compound & space group & system & method & remark & result \\
\hline
In$_{4}$Se$_{5}$ & C2, no. 5 & - & r2SCAN+rVV10 & - & magnetic moment 0.00 μB per atom \\
HoS$_{2}$ & P$\bar{1}$, no. 2 & temperature: 300 & r2SCAN & - & largest principal value of the r2SCAN BTE lattice thermal conductivity tensor at room temperature 4.27 W/(m K); lattice contribution to the thermal conductivity at room temperature (directional average, single isotope per element, r2SCAN + BTE) 3.54 W/(m K); four-phonon contribution to the total scattering rate of heat-carrying phonons at room temperature (BTE, r2SCAN) 10.9 %; phonon mean free path at 50% cumulative lattice thermal conductivity at room temperature (BTE, r2SCAN) 35.0 nm; lattice thermal conductivity κ$_{a}$ at room temperature from r2SCAN BTE calculations 3.76 W/(m K); BTE-calculated b-direction phonon thermal conductivity κ$_{ph}$ at room temperature in r2SCAN 4.12 W/(m K) \\
Li$_{2}$Ba$_{3}$Te$_{2}$F$_{4}$ & I4/mmm, no. 139 & wavelength: 193 & HSE06 & - & n(193 nm, HSE06) 1.80; double refraction at 193 nm calculated from HSE06 hybrid-functional bands 0.197 \\
Zr$_{2}$Nb$_{2}$Zn & I4/mmm, no. 139 & - & r2SCAN & - & magnetic moment 0.00 μB per atom \\
(11$\bar{1}$)-oriented Cu$_{2}$MnSnO$_{4}$ surface & P2/m, no. 10 & - & r2SCAN & - & surface energy σ 0.74 J/m2 \\
MoSi & P$\bar{6}$m2, no. 187 & - & G0W0 from r2SCAN & - & G0W0 electron lifetime at 2 eV 7.4 fs; mean free path for inelastic scattering of 2 eV electrons at the G0W0 level 4.1 nm; mean free path for inelastic scattering of 5 eV electrons at the G0W0 level 1.3 nm; hot-hole lifetime at 2 eV (G0W0) 4.9 fs; G0W0 hole inelastic mean free path at 2 eV 2.0 nm \\
ZnIn$_{2}$GeN$_{4}$ & Pmn2$_{1}$, no. 31 & temperature: 300, grain: 20 & r2SCAN+rVV10 & - & c-axis lattice thermal conductivity at room temperature from the Boltzmann transport equation with r2SCAN 37.88 W/(m K) \\
K$_{3}$GeBS$_{5}$ & P$\bar{1}$, no. 2 & - & r2SCAN & - & average volume per atom 30.2 Å³ per atom \\
Zr2TaNb6Pb & P4/mmm & - & linear response in r2SCAN & - & total EPC strength 1.20 \\
gamma-Y$_{2}$Si$_{2}$O$_{7}$ & P2$_{1}$/c, no. 14 & - & r2SCAN & - & heat of formation -3.50 eV per atom \\
CsIn3Te4 & C2/c & - & HSEsol & - & heat of formation -0.58 eV per atom \\
Hf$_{4}$Al$_{4}$C$_{5}$ & P$\bar{6}$m2, no. 187 & - & r2SCAN & - & density ρ 8.53 g/cc; E$_{compound}$ − E$_{competing}$ phases 64 meV/atom; cohesive energy E$_{c}$ 6.66 eV per atom; D(E$_{F}$) 0.17 per eV per atom \\
GdScRuB$_{6}$ & Pbam, no. 55 & - & r2SCAN & - & density ρ 6.70 g/cc; E$_{compound}$ − E$_{competing}$ phases -66 meV/atom; cohesive energy E$_{c}$ 6.54 eV per atom; D(E$_{F}$) 0.10 per eV per atom \\
β-HfMo2O8 & C2/c & - & HSE06 & - & average volume per atom 13.0 Å³ per atom \\
CdAlSbSe & Pmn2$_{1}$, no. 31 & - & HSE06 & - & theoretical band gap 1.48 eV \\
CaC$_{6}$ & P6/mmm, no. 191 & - & r2SCAN & - & average volume per atom 10.4 Å³ per atom \\
CoMn$_{2}$O$_{3}$ & P4$_{2}$/mmc, no. 131 & temperature: 300 & Boltzmann equation in r2SCAN+U & without scattering by spins & average lattice thermal conductivity at room temperature (r2SCAN+U) 6.87 W/(m K); smallest principal value of the lattice thermal conductivity tensor at room temperature from the Boltzmann transport equation with r²SCAN+U 6.31 W/(m K); κ$_{L}$,max/κ$_{L}$,min at room temperature from the r²SCAN+U phonon BTE 1.26 \\
Pb3GeTe3S & R3m & - & r2SCAN+rVV10 & - & modulus of elasticity in shear 15 GPa; E 38 GPa \\
TiTa$_{2}$O$_{4}$N$_{2}$ & P4$_{2}$/mnm, no. 136 & - & r2SCAN & - & average volume per atom 11.4 Å³ per atom \\
TlPb2BiSe4 & R-3m & (0001) surface & r2SCAN+rVV10 & - & ionization potential (IP) 4.41 eV \\
(151)-oriented Ga$_{2}$Se$_{3}$ surface & Cmc2$_{1}$, no. 36 & - & r2SCAN+rVV10 & - & surface energy σ 0.56 J/m2 \\
HgAsP & Pna21 & (011) surface & r2SCAN & may be polar & surface energy σ 0.51 J/m2 \\
(110)-oriented HfCu surface & P4/nmm, no. 129 & - & r2SCAN & - & WF 4.29 eV \\
AgIn$_{5}$S$_{8}$ & F$\bar{4}$3m, no. 216 & temperature: 300 & derived from AMSET without the carriers' screening of phonons (r2SCAN's bands fitted to HSE06's, with spin-orbit coupling), and from the phonons' Boltzmann equation (r2SCAN) & - & p-type zT_max at 600 K with κ$_{lat}$ extrapolated from 300 K 0.49 \\
AgCuSiTe$_{3}$ & Cc, no. 9 & - & r2SCAN+rVV10 & - & magnetic moment 0.00 μB per atom \\
PtVO$_{4}$ & C2/m, no. 12 & - & r2SCAN+U & - & compression modulus 101 GPa \\
CaLu$_{2}$O$_{4}$ & Fd$\bar{3}$m, no. 227 & - & r2SCAN & - & theoretical E$_{g}$^dir 4.25 eV \\
GaIrSe3 & R3m & - & r2SCAN+rVV10 & - & magnetic moment 0.00 μB per atom \\
AgPb3 & P4/mmm & - & r2SCAN+rVV10 & - & compression modulus 54 GPa \\
MgAl$_{2}$Si$_{2}$ & P$\bar{3}$m1, no. 164 & - & r2SCAN+rVV10 & - & heat of formation -0.02 eV per atom \\
CaYSi$_{4}$ & I$\bar{4}$m2, no. 119 & - & r2SCAN & - & second-largest principal plasma energy ħω_p as a fraction of the largest 1; total solar absorptance of a smooth, flat surface 41 %; daylight transmittance at a film thickness of 10 nm 26 %; −ε$_{1}$/ε$_{2}$ at 250 nm 0.43; reflectance at 250 nm 49 %; polarization contrast in reflectance at 250 nm 9 points \\
Cs$_{2}$NiSe$_{16}$ & P4$_{2}$/nbc, no. 133 & - & r2SCAN+rVV10 & - & density ρ 4.77 g/cc; E$_{compound}$ − E$_{competing}$ phases 0 meV/atom; cohesive energy E$_{c}$ 2.95 eV per atom \\